Calculated properties

Formula	Space group	Method	Result
orthorhombic Ni2 Pt7	Fmmm	PET-OMat-S (machine-learned potential)	E_f -0.06 eV/atom
rhombohedral F6 P1 Tl1	R-3	optB88-vdW	reciprocal of the direction-averaged inverse hole effective mass 4.103 m_e